{"formula": "N2O on O/Ru(0001) at an O precoverage of 9.8 atoms/nm²", "case": "A = 1.02 nm²", "xc": "rev-vdW-DF2", "shortest bond from adsorbate N to surface Ru [Å]": 2.06, "N-N bond length within the adsorbate [Å]": 1.14, "N-O bond length within the adsorbate [Å]": 1.18}